Computed values

At the HSE06 hybrid DFT level, the (110) surface of NbVO4 (I41md) (9.4 Å film) shows a largest spin moment on one atom of 1.450 μB.
At the AM05 level, vanadium at the Hf position in tetragonal Hf2Au (I4/mmm) (biaxial ε∥ = -0.75% on (001), doping level 1/18) shows a density of states within about 0.4 eV of the Fermi level of 0.564 states/eV per atom.
According to revPBE, a (11-20)-oriented surface of rhombohedral GaInAsSb (R3m) (film thickness 8.8 Å) has an electron affinity of 3.89 eV.
According to r2SCAN meta-GGA, trigonal PbSiC2 (P3m1) has an elastic constant C44 of 77.50 GPa.
According to GGA-PBEsol, the (10-10) surface of dhcp Pd (P63/mmc) (9.5 Å film) has a density of states within about 0.2 eV of the Fermi level of 2.147 states/eV per atom.
According to GGA-PBE, a neutral W vacancy in WO3 (Pm-3m) (32-atom cell, W-rich) (remark: doubtful: it includes the strain energy of another functional's geometry) has a formation energy of 18.11 eV.
According to GGA-PBEsol, an Au_Zn center in kesterite Cu2ZnSnS4 (sublattice concentration 1/4) has a substitution energy of 1.87 eV.
According to SCAN, a sheet of InGa5S6 (remark: doubtful) has an electron affinity of 3.81 eV.